Calculated properties

With PBEsol, we obtain for Ba2PtCu (R3m, No. 160) a c13 of 6.58 GPa, a c33 of 21.46 GPa, a c44 of 2.64 GPa, a Drude plasma energy ħω_p averaged over directions of 3.229 eV, an unscreened plasma energy in the basal plane of 3.285 eV and a c-axis unscreened plasma energy of 3.115 eV.

With PBEsol, we obtain for ZrNiSb (P6_3mc, No. 186) a bulk modulus B of 125 GPa.

Calculations on In2Al3As3P2 (R3m) (at 1.5 GPa) with AM05 yield an atomic volume of 23.8 Å³ per atom.

Calculations on ordered W0.625Mo0.375 (Pm, No. 6) with HSEsol yield a theoretical band gap of 0.00 eV.

Calculations on RaCu2Cl6 (Immm, No. 71) with HSEsol (remark: doubtful: it relaxed to a cell whose proportions differ from the given one's by over 8%) yield an atomic volume of 24.4 Å³ per atom.

With LDA, we obtain for Al3AsSb2 (P3m1) (-2.4% biaxial strain in the (0001) plane, other dimensions held) a strain energy per atom of 14.93 meV/atom and an average in-plane stress (σxx + σyy)/2 (tensile > 0) of -3.975 GPa.

Calculations on HfMoGe4 (C2/m, No. 12) (lattice parameters set to NbMoGe4 values) with PET-OMat-S (machine-learned potential) yield a lowest q = 0 optical phonon frequency ν_opt (minus sign if imaginary) of 125.7 cm-1.

With r2SCAN+D3(BJ), we obtain for WHfS4 (P-6m2, No. 187) (lattice parameters set to WMoS4 values) (remark: without LO-TO splitting) an ω_max(Γ) of 440 cm-1.